Simulation summary

4H-SiC, silver-for-silicon substitution, 4H polytype, charge 0, spin 3/2, on the hexagonal site of Si, about C3v symmetry, nucleus: Si with 4 C at 1.84 to 1.89 Å, 3.11 Å from the atom with the most spin, mean of 6 alike
functional: DD-PBE0 on HSE06 geometries
Voronoi spin population of the atom: 0.014 electrons

zinc-blende InP (space group #216), defect pair of a missing phosphorus atom and a tin-for-indium substitution, charge +1, spin 1/2, about Cs symmetry, nucleus: In with 4 P at 2.55 to 2.58 Å, 4.22 Å from the atom with the most spin, mean of 2 alike
functional: PBEsol on HSE06 geometries
remark: this charge is never the stable one
Voronoi spin population of the atom: 0.012 electrons

monoclinic HfO$_2$ (space group #14), defect pair of a tantalum-for-hafnium substitution and a barium-for-hafnium substitution, charge -2, spin 1/2, about C1 symmetry, nucleus: Hf with 7 O at 2.04 to 2.24 Å, 4.02 Å from the atom with the most spin
functional: DD-PBE0 on HSE06 geometries
Voronoi spin population of the atom: 0.004 electrons

m-ZrO$_2$, defect pair of a lanthanum-for-zirconium substitution and a lanthanum-for-zirconium substitution, charge -1, spin 1/2, about C1 symmetry, nucleus: Zr with 7 O at 2.07 to 2.20 Å, 2.18 Å from the atom with the most spin
functional: DD-PBE0 on HSE06 geometries
remark: this charge is never the stable one
Voronoi spin population of the atom: -0.016 electrons

diamond cubic Si (space group Fd-3m), Pt on Si's site next to S on Si's site, charge 0, spin 1, about C3v symmetry, nucleus: Si with 1 Pt at 2.32 Å and 3 Si at 2.34 to 2.36 Å, 2.32 Å from the atom with the most spin, mean of 3 alike
functional: r²SCAN on HSE06 geometries
remark: the ground state is unsure; sensitive to the k-mesh
Voronoi spin population of the atom: 0.196 electrons

hexagonal La$_2$O$_3$ (space group #164), defect pair of an oxygen interstitial and an yttrium-for-lanthanum substitution, charge -1, spin 1/2, about Cs symmetry, nucleus: La with 7 O at 2.35 to 2.73 Å, 3.93 Å from the atom with the most spin
functional: PBEsol on HSE06 geometries
remark: this charge is never the stable one
Voronoi spin population of the atom: 0.013 electrons

wurtzite GaN, iridium at an interstitial site, charge 0, spin 1/2, about Cs symmetry, nucleus: Ga with 4 N at 1.91 to 2.06 Å and 1 Ir at 2.43 Å, 2.43 Å from the atom with the most spin, mean of 2 alike
functional: PBEsol on HSE06 geometries
Voronoi spin population of the atom: 0.014 electrons

c-BN, defect pair of a missing boron atom and a silicon-for-boron substitution, charge -1, spin 1/2, about Cs symmetry, nucleus: Si with 4 N at 1.62 to 1.74 Å, part of the defect, 3.97 Å from the atom with the most spin
functional: HSE06 hybrid DFT
Voronoi spin population of the atom: 0.004 electrons
net p-electron spin within the atom's projector augmented-wave sphere: 0.001 electrons
atomic d spin population ρ$_d$ (PAW sphere): 0.002 electrons

ZrSiO$_4$ (space group #141), defect pair of a nitrogen-for-oxygen substitution and a lanthanum-for-zirconium substitution, charge +1, spin 1/2, about C1 symmetry, nucleus: Si with 3 O at 1.59 to 1.60 Å and 1 N at 1.81 Å, 1.81 Å from the atom with the most spin
functional: r²SCAN on HSE06 geometries
remark: a lower, rearranged state exists
Voronoi spin population of the atom: 0.003 electrons

rutile GeO2 (space group P42/mnm), As on Ge's site, charge 0, spin 1/2, about D2h symmetry, nucleus: Ge with 6 O at 1.87 to 1.92 Å, 2.9 Å from the atom with the most spin, mean of 2 alike
functional: PBEsol on HSE06 geometries
remark: this charge is never the stable one
Voronoi spin population of the atom: 0.009 electrons

HfZrO4 (space group Pc), C on O's site next to C on O's site, polar orthorhombic phase, Hf and Zr in alternate (001) planes, charge +1, spin 1/2, on the O site with 2 Hf and 2 Zr at a mean 2.19 Å and the O site with 2 Hf and 2 Zr at a mean 2.19 Å, about C1 symmetry, nucleus: Hf with 6 O at 2.03 to 2.26 Å and 1 C at 2.43 Å, 2.43 Å from the atom with the most spin
functional: PBEsol on HSE06 geometries
remark: this charge is never the stable one
Voronoi spin population of the atom: 0.011 electrons

Si2N2O (space group Cmc21), B on Si's site next to N on O's site, charge +1, spin 1/2, about C1 symmetry, nucleus: Si with 1 O at 1.60 Å and 3 N at 1.70 to 1.81 Å, 2.68 Å from the atom with the most spin
functional: r²SCAN on HSE06 geometries
Voronoi spin population of the atom: 0.018 electrons

zinc-blende GaAs (space group #216), defect pair of a gallium antisite on the arsenic site and a carbon-for-arsenic substitution, charge 0, spin 1/2, about Cs symmetry, nucleus: Ga with 4 As at 2.45 to 2.46 Å, 6.17 Å from the atom with the most spin, mean of 2 alike
functional: DD-PBE0 on HSE06 geometries
remark: probably depends on the cell's size
Voronoi spin population of the atom: 0.017 electrons

zinc-blende Si$_{0.5}$Ge$_{0.5}$, cadmium-for-silicon substitution, an ordered alloy, charge 0, spin 1, about C3v symmetry, nucleus: Ge with 3 Si at 2.36 to 2.38 Å and 1 Cd at 2.60 Å, with the most spin, mean of 3 alike
functional: HSE06 hybrid DFT
remark: the ground state is unsure; probably depends on the cell's size
Voronoi spin population of the atom: 0.236 electrons
l = 0 projected spin population in the atom's PAW sphere: 0.010 electrons
net p-electron spin within the atom's projector augmented-wave sphere: 0.131 electrons
atomic d spin population ρ$_d$ (PAW sphere): 0.003 electrons

cubic Y$_2$O$_3$, defect pair of a germanium-for-yttrium substitution and a calcium-for-yttrium substitution, charge +1, spin 1/2, on the Y site with 6 O at a mean 2.28 Å and the Y site with 6 O at a mean 2.28 Å, about C1 symmetry, nucleus: Y with 6 O at 2.20 to 2.46 Å, 2.23 Å from the atom with the most spin
functional: PBEsol on HSE06 geometries
Voronoi spin population of the atom: -0.012 electrons

rutile TiO2 (space group P42/mnm), Tc on Ti's site, charge -2, spin 3/2, about Cs symmetry, nucleus: Ti with 6 O at 1.87 to 2.02 Å, 3.56 Å from the atom with the most spin
functional: r²SCAN on HSE06 geometries
remark: this charge is never the stable one
Voronoi spin population of the atom: 0.150 electrons

beta-Si3N4 (space group P63/m), Re on Si's site, charge +1, spin 1, about Cs symmetry, nucleus: Si with 4 N at 1.71 to 1.75 Å, 3.15 Å from the atom with the most spin
functional: DD-PBE0 on HSE06 geometries
Voronoi spin population of the atom: 0.009 electrons

HfSiO4 (space group I41/amd), F on O's site next to a vacancy of Hf, charge 0, spin 1/2, about C1 symmetry, nucleus: Hf with 8 O at 2.11 to 2.27 Å, 4.59 Å from the atom with the most spin
functional: r²SCAN on HSE06 geometries
remark: this charge is never the stable one
Voronoi spin population of the atom: -0.001 electrons

cubic diamond (C), substitutional hafnium, charge +1, spin 1/2, about Cs symmetry, nucleus: Hf with 12 C at 1.89 to 2.66 Å, part of the defect, 1.89 Å from the atom with the most spin
functional: PBEsol on HSE06 geometries
Voronoi spin population of the atom: 0.131 electrons

MgO (space group Fm-3m), Ga on Mg's site next to Sc on Mg's site, charge -1, spin 1/2, about C2v symmetry, nucleus: Sc with 6 O at 2.15 to 2.32 Å, part of the defect and with the most spin
functional: DD-PBE0 on HSE06 geometries
Voronoi spin population of the atom: 0.688 electrons

quartz (SiO$_2$) (space group #154), defect pair of a tin-for-silicon substitution and a magnesium-for-silicon substitution, charge -1, spin 1/2, about C1 symmetry, nucleus: Sn with 4 O at 1.90 to 1.93 Å, part of the defect, 1.93 Å from the atom with the most spin
functional: DD-PBE0 on HSE06 geometries
remark: HSE06, which gave the structure, may spread the hole too far
Voronoi spin population of the atom: -0.009 electrons

α-Ge, defect pair of substitutional sulfur and substitutional bismuth, at the measured lattice, charge 0, spin 1/2, about Cs symmetry, nucleus: Ge with 4 Ge at 2.45 Å, 6.15 Å from the atom with the most spin, mean of 2 alike
functional: DD-PBE0 on HSE06 geometries
remark: this charge is never the stable one; sensitive to the k-mesh
Voronoi spin population of the atom: 0.026 electrons

cubic GaP, chromium-for-gallium substitution, charge -2, spin 5/2, about Td symmetry, nucleus: Cr with 4 P at 2.40 Å, part of the defect and with the most spin
functional: PBEsol on HSE06 geometries
Voronoi spin population of the atom: 3.897 electrons